Computed values

crystal; symmetry; system; theory; remark; result
niobium disilicide; No. 180; C(i) center, most stable site, C next to 4 Si, C taken from diamond; RPBE on rescaled r²SCAN geometries; not checked against measurements; solution energy (without zero-point energy) 2.78 eV
wurtzite aluminum nitride; -; Re(Al) center, net spin 1 μB at charge -1 and 0 μB at charge -2, in a metastable form at charge -1; DD-r²SCAN + one-dimensional multiphonon theory with HSE06 coupling; "a lower electronic state was found; such values missed their lab check badly, and real capture can be far faster"; direct multiphonon capture cross-section at 300 K (electron capture at charge -1) 6.2e-17 cm²
CF2 adsorbed on Pt(111)-(2×2)-O with 0.25 ML O in fcc hollows; -; coverage 0.94 per nm², intact; r²SCAN+rVV10; "at best metastable, as a reacted form is lower in r2SCAN+rVV10; a bond of the surface opens"; "deformation energy of the surface 2.23 eV; deformation energy of the adsorbate 0.14 eV; interaction energy of the deformed adsorbate and surface -5.76 eV; nonlocal dispersion term of the adsorption energy -0.21 eV; zero-point energy change on adsorption 0.11 eV; highest harmonic wavenumber of the adsorbate 1166 cm-1"
(La, N) co-substituted perovskite BaZrO3 (1 La on Ba sites and 1 N on O sites per 8 formula units); -; lowest arrangement found, stress-free, space group C2, pseudocubic axes a ≤ b ≤ c; r²SCAN+rVV10; "not checked against measurements; functionals disagree on whether it's polar; includes local shifts around the defects"; "mean polar displacement of Zr along a 0.014 Å; mean polar displacement of Zr along b 0.014 Å; mean polar displacement of Zr along c 0.000 Å; ionic polarization from formal charges 5.0 μC/cm²"
amorphous gallium zinc oxide with an atomic Ga:Zn ratio of 1:1; -; "O atom (bonded to 1 Ga and 2 Zn; 2.89 Å from the defect) at interstitial H (charge -1; as H on metal; nearest metals Zn at 1.6 Å, Zn at 1.6 Å, Ga at 2.7 Å, Ga at 3.0 Å and Ga at 3.4 Å)"; DFT (r2SCAN); "such values missed their lab check; a learned potential made the glass; usually not the lowest form at this charge; includes a lasting rearrangement of the glass"; "quadrupole coupling C_Q of ¹⁷O 5.03 MHz; field-gradient asymmetry η 0.50"
solid Cr(C11H14)(CO)3 (C11H14 has SMILES CC1Cc2ccccc2C1C); -; molecular crystal, space group P212121, 4 formula units per primitive cell; rev-vdW-DF2; this method missed its lab check on differences between like compounds; change in zero-point energy on sublimation -4.2 kJ/mol
hydroxylated (101) face of α-cristobalite SiO2 with 4.9 OH nm⁻² present as single silanols; -; "band of the Si-O stretch of O bonded to Hf and Si (mixed with the Hf-O stretch of O bonded to Hf and Si; one mode per cell) at the reacting site before the step O-HfCl3* + O → O-HfOCl2* + Cl (earlier: HfCl4 binds at O-H and loses Cl as HCl), 1.6 nm² cell"; r²SCAN+rVV10; such values missed their lab check in r2SCAN+rVV10; "harmonic wavenumber 1030 cm-1; harmonic wavenumber with D in place of H 1032 cm-1"
iridium monosilicide; No. 62; Pt(i) center; PBEsol on r²SCAN geometries; "not checked against measurements; it pushes an atom of Ir off its site"; solution energy (against bulk Pt) 1.84 eV
elementary step CH2CCH(CH2)O* + O* → CH2CH(O)CCH* + OH* on Rh(100); -; -; rev-vdW-DF2; not checked against measurements; reaction energy (each species adsorbed separately) -0.40 eV
hydroxylated hexagonal La2O3(0001) surface with 10.0 OH/nm²; -; "reaction O-La(iPrCp)2* + H2O → O-La(iPrCp)(OH)* + iPrCpH (co-reactant's ligand exchange; following O-H* + La(iPrCp)3 → O-La(iPrCp)2* + iPrCpH; the grafted La is bonded to one O and two OH of the surface), 1.20 nm² cell"; r²SCAN+rVV10; -; "Bader charge of the reacting La atom at the transition state 2.04 e; Bader charge of the reacting O atom at the transition state -1.22 e; Bader charge of the reacting H atom at the transition state 0.38 e"
thermal ALD of RuSi on Ru/Si-terminated CsCl-type RuSi(110) from Ru(Me-amd)2(CO)2, then SiH3CH3; -; doses: 10 Pa for 2 s then 100 Pa for 10 s, with 5 s purges, Me-amd: N,N'-dimethylacetamidinate; a mean-field microkinetic model on rev-vdW-DF2 (worse than guessing on published processes); "this model missed its lab check; growth from the precursor alone may be false; the model has no sink for the precursor's carbon, so any that stays limits growth; saturation is unsure, as dense layers rebuild the surface; no growth of RuSi, with solid C favoured; that may be false, as this functional puts deposition too far uphill"; net Si growth per cycle (100 °C) 0.0062 atoms/nm²
reaction Ru(C6H6)(chd)* → Ru(C6H6)* + chd* on Ru(10-15) precovered with 5.9 NH per nm²; -; 1.69 nm² cell, chd: 1,3-cyclohexadiene; r²SCAN+rVV10//rev-vdW-DF2; "the same calculation in rev-vdW-DF2 missed its lab check on clean surfaces' barriers; the layer rearranges into a higher form than its reference, and a lower one may exist; the barrier may be far too high, as the path may not begin at the reactant's lowest pose; the search may have missed a lower arrangement of the layer; DFT didn't follow the whole path"; activation barrier from the adsorbed reactant 0.92 eV
organosilicate glass (SiCOH) with one methyl group to three Si (modelled as Si30C10O55H30); -; reaction Si-CH3 + HBr → Si-Br + CH4 of one molecule with one Si-CH3 bond, at one 1.83 Å bond picked for a low transition state, with the attacked Si bonded to 3 O and 1 C, and the leaving C to 3 H and 1 Si at angles of 110°, 110° and 112° to the bond; r²SCAN on r²SCAN+rVV10 geometries; "barely checked against measurements; the glass is a bond-switching model; probably about 0.2 eV too low, to judge by coupled cluster on molecules"; "transition-state energy (relative to the free gas and the empty glass) 1.63 eV; activation barrier (from the molecule's lowest state beside the bond) 1.62 eV"
Ti2AlN; No. 194; one F atom captured by the Ti monovacancy, F next to 1 Al and 2 Ti; DFT (r2SCAN); -; "shortest F-Al distance 1.74 Å; shortest F-Ti distance 2.11 Å; distance of F from the nearest ideal Al site (an occupied one) 1.49 Å; distance of F from the nearest vacated Ti site 1.6 Å"
Al(N(CH3)2)2(EtCp)(ads) → Al(N(CH3)2)2(ads) + EtCp(ads) on RuAl(110) with mixed Al/Ru termination; -; -; harmonic transition-state theory on r²SCAN+rVV10//rev-vdW-DF2; "the same calculation in rev-vdW-DF2 missed its lab check on barriers; the slab's lower magnetic state isn't used"; "log10 of the backward rate constant in s⁻¹ (300 °C, per site at unit coverages) 6.6; log10 of the reaction probability per collision from the gas (300 °C) 0.0"
the aqueous half-reaction [WOCl(OH)2(H2O)2] + H⁺ + e⁻ ⇌ [WCl(OH)3(H2O)2]; -; -; LC-ωPBE-D3(BJ)/SMD//B3LYP-D4 with no outer waters; "the same calculation in ωB97M-V/SMD missed its lab check; the method's mean absolute error on like measurements is 0.44 V"; standard reduction potential vs SHE -0.51 V